First-principles data

r2SCAN+rVV10 gives LaIn2Sb2 (Cmcm) an imaginary part of the dielectric constant due to interband transitions at 3 eV of 17 and an imaginary part of the dielectric constant due to interband transitions at 5 eV of 6.1.

r2SCAN gives ScMgRuCu (F-43m, no. 216) an imaginary part of the dielectric constant due to interband transitions at 0.5 eV of 203, an imaginary part of the dielectric constant due to interband transitions at 0.75 eV of 87, an imaginary part of the dielectric constant due to interband transitions at 1 eV of 44, an imaginary part of the dielectric constant due to interband transitions at 1.25 eV of 27, an imaginary part of the dielectric constant due to interband transitions at 1.5 eV of 18 and an imaginary part of the dielectric constant due to interband transitions at 2 eV of 15.

r2SCAN gives Zr5Ge2Te2 (Cmce, no. 64) an imaginary part of the dielectric constant due to interband transitions at 0.5 eV of 93, an imaginary part of the dielectric constant due to interband transitions at 0.75 eV of 44, an imaginary part of the dielectric constant due to interband transitions at 1 eV of 37, an imaginary part of the dielectric constant due to interband transitions at 1.25 eV of 30, an imaginary part of the dielectric constant due to interband transitions at 1.5 eV of 21 and an imaginary part of the dielectric constant due to interband transitions at 2 eV of 15.

r2SCAN gives SrZnGaGe2 (I-4m2, no. 119) an imaginary part of the dielectric constant due to interband transitions at 3 eV of 17 and an imaginary part of the dielectric constant due to interband transitions at 5 eV of 7.1.

r2SCAN predicts that CaGeSi (C2/m, no. 12) has an imaginary part of the dielectric constant due to interband transitions at 0.5 eV of 0.17, an imaginary part of the dielectric constant due to interband transitions at 0.75 eV of 0.26, an imaginary part of the dielectric constant due to interband transitions at 1 eV of 1.4, an imaginary part of the dielectric constant due to interband transitions at 1.25 eV of 3.1, an imaginary part of the dielectric constant due to interband transitions at 1.5 eV of 3.9 and an imaginary part of the dielectric constant due to interband transitions at 2 eV of 9.3.

r2SCAN predicts that ScMgNi2 (Fm-3m) has an imaginary part of the dielectric constant due to interband transitions at 0.5 eV of 42, an imaginary part of the dielectric constant due to interband transitions at 0.75 eV of 16, an imaginary part of the dielectric constant due to interband transitions at 1 eV of 13, an imaginary part of the dielectric constant due to interband transitions at 1.25 eV of 7.7, an imaginary part of the dielectric constant due to interband transitions at 1.5 eV of 7.3 and an imaginary part of the dielectric constant due to interband transitions at 2 eV of 7.8.

r2SCAN gives UOs2 (P63/mmc, no. 194) an imaginary part of the dielectric constant due to interband transitions at 0.5 eV of 116, an imaginary part of the dielectric constant due to interband transitions at 0.75 eV of 89, an imaginary part of the dielectric constant due to interband transitions at 1 eV of 66, an imaginary part of the dielectric constant due to interband transitions at 1.25 eV of 49, an imaginary part of the dielectric constant due to interband transitions at 1.5 eV of 42 and an imaginary part of the dielectric constant due to interband transitions at 2 eV of 37.

r2SCAN predicts that VMo4Cr (P4/mmm, no. 123) has an imaginary part of the dielectric constant due to interband transitions at 3 eV of 23 and an imaginary part of the dielectric constant due to interband transitions at 5 eV of 18.

r2SCAN gives BaSc2As2O (P4/mmm) an imaginary part of the dielectric constant due to interband transitions at 3 eV of 10 and an imaginary part of the dielectric constant due to interband transitions at 5 eV of 7.7.

r2SCAN gives SrAgAu (Pnma) an imaginary part of the dielectric constant due to interband transitions at 3 eV of 4.7 and an imaginary part of the dielectric constant due to interband transitions at 5 eV of 4.7.

r2SCAN gives BaCa2Cu2Ge2 (R-3m, no. 166) an imaginary part of the dielectric constant due to interband transitions at 0.5 eV of 5.5, an imaginary part of the dielectric constant due to interband transitions at 0.75 eV of 7.2, an imaginary part of the dielectric constant due to interband transitions at 1 eV of 7.5, an imaginary part of the dielectric constant due to interband transitions at 1.25 eV of 5.3, an imaginary part of the dielectric constant due to interband transitions at 1.5 eV of 4.7 and an imaginary part of the dielectric constant due to interband transitions at 2 eV of 17.

r2SCAN predicts that AgAu5Ge (P4/mmm) has an imaginary part of the dielectric constant due to interband transitions at 0.5 eV of 45, an imaginary part of the dielectric constant due to interband transitions at 0.75 eV of 27, an imaginary part of the dielectric constant due to interband transitions at 1 eV of 22, an imaginary part of the dielectric constant due to interband transitions at 1.25 eV of 19, an imaginary part of the dielectric constant due to interband transitions at 1.5 eV of 18 and an imaginary part of the dielectric constant due to interband transitions at 2 eV of 11.